1. amorphous gallium zinc oxide with an atomic Ga:Zn ratio of 1:2, Zn atom (bonded to 4 O at 1.89 to 2.08 Å), defect-free, quenched sample 1: DFT-r2SCAN (remark: such values missed their lab check; a learned potential made the glass) ⁶⁷Zn quadrupole coupling C_Q (eQV_zz/h) 17.6 MHz, EFG tensor asymmetry 0.81
2. amorphous InGaZnO4, Zn atom (bonded to 4 O and 1 H; to 5 O without the defect; 2.18 Å from the defect) at an O vacancy holding two H (charge 0; as two H on metals; the missing O was bonded to 1 In, 1 Ga and 1 Zn; nearest metals Ga at 1.9 Å, Zn at 2.3 Å, In at 2.5 Å, Ga at 2.8 Å and Ga at 3.1 Å): DFT-r2SCAN (remark: such values missed their lab check; a learned potential made the glass; includes a lasting rearrangement of the glass) ⁶⁷Zn quadrupole coupling C_Q (eQV_zz/h) -29.6 MHz, EFG tensor asymmetry 0.22
3. In-Ga-Zn oxide (amorphous, 4:2:3 metal atomic ratio), Zn atom (bonded to 4 O; 2.42 Å from the defect) at interstitial H (charge +1; as a hydroxyl; nearest metals Zn at 2.3 Å, Zn at 2.4 Å, In at 2.7 Å, In at 2.8 Å and Ga at 2.9 Å): HSE06 on r²SCAN geometries (remark: such values missed their lab check; a learned potential made the glass; the structure isn't a minimum in HSE06; includes a lasting rearrangement of the glass) ⁶⁷Zn quadrupole coupling C_Q (eQV_zz/h) 13.3 MHz
4. In-Ga-Zn oxide (amorphous, 1:1:2 metal atomic ratio), Zn atom (bonded to 4 O at 1.95 to 2.03 Å), defect-free, quenched sample 5: LAK on r²SCAN geometries (remark: such values missed their lab check; a learned potential made the glass; the sign means little, as η is near 1) ⁶⁷Zn quadrupole coupling C_Q (eQV_zz/h) 8.4 MHz
5. In-Ga-Zn oxide (amorphous, 1:3:6 metal atomic ratio), Zn atom (bonded to 3 O; to 4 O without the defect; 1.66 Å from the defect) at an O vacancy (charge 0; the missing O was bonded to 4 Zn; nearest metals Zn at 1.6 Å, Zn at 1.7 Å, Zn at 1.8 Å, Zn at 1.9 Å and Zn at 2.7 Å): LAK on r²SCAN geometries (remark: such values missed their lab check; a learned potential made the glass) ⁶⁷Zn quadrupole coupling C_Q (eQV_zz/h) -19.8 MHz
6. amorphous In-Ga-Zn oxide (In:Ga:Zn = 2:1:2), Zn atom (bonded to 3 O and 1 H; to 4 O without the defect; 1.75 Å from the defect) at an O vacancy holding one H (charge -1; as H on metal; the missing O was bonded to 2 Ga and 1 Zn; nearest metals Zn at 1.7 Å, Ga at 1.8 Å, Ga at 2.6 Å, Zn at 2.9 Å and In at 3.2 Å): HSE06 on r²SCAN geometries (remark: such values missed their lab check; a learned potential made the glass; it may ionize in a larger cell; metals trap two of the electrons, and in HSE06 such forms are almost never as stable as charge +1; includes a lasting rearrangement of the glass) ⁶⁷Zn quadrupole coupling C_Q (eQV_zz/h) 13.8 MHz
7. In-Ga-Zn oxide (amorphous, 2:1:1 metal atomic ratio), Zn atom (bonded to 4 O; 3.80 Å from the defect) at interstitial H (charge -1; as H on metal; nearest metals Zn at 1.7 Å, In at 2.0 Å, Ga at 2.7 Å, In at 3.2 Å and In at 3.3 Å): HSE06 on r²SCAN geometries (remark: such values missed their lab check; a learned potential made the glass; usually not the lowest form at this charge) ⁶⁷Zn quadrupole coupling C_Q (eQV_zz/h) 17.5 MHz
8. amorphous indium zinc oxide with an atomic In:Zn ratio of 1:2, Zn atom (bonded to 4 O at 1.90 to 2.05 Å), defect-free, quenched sample 1: LAK on r²SCAN geometries (remark: such values missed their lab check; a learned potential made the glass) ⁶⁷Zn quadrupole coupling C_Q (eQV_zz/h) -28.2 MHz
9. In-Ga-Zn oxide (amorphous, 1:1:4 metal atomic ratio), Zn atom (bonded to 4 O at 1.95 to 2.05 Å), defect-free, quenched sample 1: DFT-r2SCAN (remark: such values missed their lab check; a learned potential made the glass) ⁶⁷Zn quadrupole coupling C_Q (eQV_zz/h) 18.8 MHz, EFG tensor asymmetry 0.20
10. amorphous Ga-Zn oxide (Ga:Zn = 1:5), Zn atom (bonded to 3 O; to 4 O without the defect; 1.52 Å from the defect) at an O vacancy (charge 0; the missing O was bonded to 4 Zn; nearest metals Zn at 1.5 Å, Zn at 1.6 Å, Zn at 2.3 Å, Zn at 2.4 Å and Zn at 3.6 Å): DFT-r2SCAN (remark: such values missed their lab check; a learned potential made the glass) ⁶⁷Zn quadrupole coupling C_Q (eQV_zz/h) -11.7 MHz, EFG tensor asymmetry 0.76
11. In-Ga-Zn oxide (amorphous, 3:1:2 metal atomic ratio), Zn atom (bonded to 4 O at 1.96 to 2.04 Å), defect-free, quenched sample 4: DFT-r2SCAN (remark: such values missed their lab check; a learned potential made the glass) ⁶⁷Zn quadrupole coupling C_Q (eQV_zz/h) 16.9 MHz, EFG tensor asymmetry 0.07
12. amorphous indium zinc oxide with an atomic In:Zn ratio of 2:1, Zn atom (neighbours O at 1.92, 1.96 and 1.97 Å; H at 1.72 Å; nearest metal In at 3.05 Å; 1.72 Å from the defect) at interstitial H (charge -1; as H on metal; nearest metals Zn at 1.7 Å, In at 1.8 Å, Zn at 3.0 Å, In at 3.2 Å and In at 3.3 Å): DFT-r2SCAN (remark: such values missed their lab check; a learned potential made the glass; usually not the lowest form at this charge) ⁶⁷Zn quadrupole coupling C_Q (eQV_zz/h) -19.8 MHz, EFG tensor asymmetry 0.66
13. amorphous indium zinc oxide with an atomic In:Zn ratio of 1:1, Zn atom (bonded to 4 O at 1.88 to 2.30 Å), defect-free, quenched sample 2: DFT-r2SCAN (remark: such values missed their lab check; a learned potential made the glass) ⁶⁷Zn quadrupole coupling C_Q (eQV_zz/h) 29.8 MHz, EFG tensor asymmetry 0.72
14. amorphous indium zinc oxide with an atomic In:Zn ratio of 1:3, Zn atom (bonded to 4 O; 3.06 Å from the defect) at an O vacancy (charge +2; the missing O was bonded to 1 In and 3 Zn; nearest metals In at 2.1 Å, Zn at 2.3 Å, Zn at 2.7 Å, Zn at 3.1 Å and Zn at 3.2 Å): HSE06 on r²SCAN geometries (remark: such values missed their lab check; a learned potential made the glass) ⁶⁷Zn quadrupole coupling C_Q (eQV_zz/h) 15.8 MHz
15. amorphous In-Ga-Zn oxide (In:Ga:Zn = 5:1:3), Zn atom (bonded to 4 O; 3.95 Å from the defect) at an O vacancy (charge +2; the missing O was bonded to 4 In; nearest metals In at 2.2 Å, In at 2.4 Å, In at 2.4 Å, In at 2.4 Å and Zn at 3.6 Å): DFT-r2SCAN (remark: such values missed their lab check; a learned potential made the glass) ⁶⁷Zn quadrupole coupling C_Q (eQV_zz/h) -23.5 MHz, EFG tensor asymmetry 0.57
16. In-Ga-Zn oxide (amorphous, 2:3:1 metal atomic ratio), Zn atom (bonded to 5 O; 2.51 Å from the defect) at interstitial H (charge -1; as a hydroxyl; nearest metals Zn at 2.5 Å, Ga at 2.5 Å, Ga at 2.6 Å, Ga at 2.8 Å and Ga at 3.2 Å): LAK on r²SCAN geometries (remark: such values missed their lab check; a learned potential made the glass; metals trap two of the electrons, and in HSE06 such forms are almost never as stable as charge +1) ⁶⁷Zn quadrupole coupling C_Q (eQV_zz/h) 5.3 MHz
17. amorphous indium zinc oxide with an atomic In:Zn ratio of 5:1, Zn atom (bonded to 4 O; 2.67 Å from the defect) at an O vacancy holding one H (charge +1; as H on metal; the missing O was bonded to 1 In and 2 Zn; nearest metals In at 1.8 Å, Zn at 2.1 Å, Zn at 2.7 Å, In at 3.6 Å and In at 3.6 Å): LAK on r²SCAN geometries (remark: such values missed their lab check; a learned potential made the glass) ⁶⁷Zn quadrupole coupling C_Q (eQV_zz/h) -25.6 MHz
18. amorphous In-Ga-Zn oxide (In:Ga:Zn = 2:2:1), Zn atom (neighbours O at 1.90, 1.94, 1.97 and 2.01 Å; nearest metal Ga at 2.67 Å; 2.49 Å from the defect) at interstitial H (charge +1; as a hydroxyl; nearest metals Zn at 2.3 Å, Zn at 2.5 Å, In at 2.7 Å, Ga at 2.9 Å and Ga at 3.0 Å): HSE06 on r²SCAN geometries (remark: such values missed their lab check; a learned potential made the glass; includes a lasting rearrangement of the glass) ⁶⁷Zn quadrupole coupling C_Q (eQV_zz/h) -23.8 MHz, EFG tensor asymmetry 0.38
19. amorphous gallium zinc oxide with an atomic Ga:Zn ratio of 5:1, Zn atom (bonded to 4 O; 3.57 Å from the defect) at an O vacancy (charge +2; the missing O was bonded to 3 Ga; nearest metals Ga at 2.3 Å, Ga at 2.3 Å, Ga at 2.6 Å, Ga at 2.8 Å and Ga at 3.5 Å): DFT-r2SCAN (remark: such values missed their lab check; a learned potential made the glass) ⁶⁷Zn quadrupole coupling C_Q (eQV_zz/h) -30.4 MHz, EFG tensor asymmetry 0.80
20. In-Ga-Zn oxide (amorphous, 5:1:6 metal atomic ratio), Zn atom (neighbours O at 1.90, 1.90, 2.04 and 2.22 Å; nearest metal Zn at 2.88 Å; 2.04 Å from the defect) at an O vacancy (charge +2; the missing O was bonded to 1 In and 3 Zn; nearest metals Zn at 2.0 Å, In at 2.3 Å, Zn at 2.4 Å, Zn at 2.5 Å and In at 3.6 Å): DFT-r2SCAN (remark: such values missed their lab check; a learned potential made the glass) ⁶⁷Zn quadrupole coupling C_Q (eQV_zz/h) 51.8 MHz, EFG tensor asymmetry 0.45
21. amorphous In-Ga-Zn oxide (In:Ga:Zn = 1:3:2), Zn atom (bonded to 4 O; 3.32 Å from the defect) at an O vacancy (charge 0; the missing O was bonded to 1 In and 2 Ga; nearest metals Ga at 1.5 Å, Ga at 1.6 Å, In at 2.7 Å, Zn at 3.3 Å and In at 3.5 Å): DFT-r2SCAN (remark: such values missed their lab check; a learned potential made the glass) ⁶⁷Zn quadrupole coupling C_Q (eQV_zz/h) 12.1 MHz, EFG tensor asymmetry 0.70